Calculated properties

compound	symmetry	system	method	remark	result
SrCaHf2O6	I-42m, #121	-	PBE	-	minimum optical phonon frequency ω_min at the Γ point (imaginary modes negative) -130.3 1/cm
Pd3Nb2Se8	Pbam, #55	-3.6% strain along the [100] axis, no transverse cell relaxation	PBEsol	doubtful	harmonic mean of the directional hole effective masses 0.659 m0
Y2GaCd2As	Amm2	-	PBE	doubtful	DOS within ~0.2 eV of E_F 0.342 states/eV per atom
GeCSi2O8	C2, #5	-	HSE06@PBE	-	calculated band gap E_g 6.48 eV
Mg2ZnO3	P3m1, #156	P3m1 configuration, 33% heteroatomic pairs	HSE06@PBE	-	calculated minimum direct band gap 3.951 eV
TiAg3	Pm-3m, #221	-	PBEsol	doubtful	magnetic moment 0.52 μB/atom
Mo3CB2	Amm2	-	PET-OMAD-S (machine-learned potential)	-	minimum optical phonon frequency ω_min at the Γ point (imaginary modes negative) 158.9 1/cm
Ge	P6_3/mmc, #194	-	PBE	doubtful	average electron speed at the Fermi level 12.19 10⁵ m/s